Mo(110) (clean surface), H2 adsorbed on a full inhibitor layer of butanoic acid (bound by nPrCOOH → C4H7O* + O* + ½ H2; 3.9 per nm²), 1.54 nm² slab cell, gas phase at 10 Pa by transition-state theory on r2SCAN+rVV10 (remark: this method missed its lab check on layers' densities and losses) -> log10(θ) at adsorption-desorption equilibrium for the intact molecule, 250 °C, reactions ignored -10.6
a-HfO2 (F coverage: 6.7 nm⁻²), MoO2Cl2 adsorbed on a full inhibitor layer of (dimethylamino)trimethylsilane (bound by SiMe3(NMe2) + F* → C2H6N* + SiC3H9F; 2.5 per nm²), less one molecule per cell,, 1.19 nm² slab cell, gas phase at 10 Pa by transition-state theory on ωB97M-V//r2SCAN+rVV10 (remark: not checked against measurements; one patch of a glass that a learned potential made; the slab has a lower form; with estimated vibrations) -> log10(θ) at adsorption-desorption equilibrium for the intact molecule, 400 °C, reactions ignored -4.5